We ran DFT (r2SCAN) on Al-substituted beta-Ga2O3 (C2/m, Ga-site fraction 1.67%, dopant concentration 6.3×10²⁰ cm⁻³) (periodic array of neutral dopants, site beside 6 O, at the undoped r2SCAN lattice, site symmetry m) (remark: not checked against measurements; another form is close in energy, and other methods may prefer it) and found that its lattice strain along a if the cell were freed is -0.077 %, its lattice strain along b if the cell were freed is -0.093 %, its lattice strain normal to a and b if the cell were freed is -0.060 %, its linear lattice strain per dopant density is -1.21 Å³ and its theoretical change in the band gap from the dopants' lattice strain alone is 0.018 eV.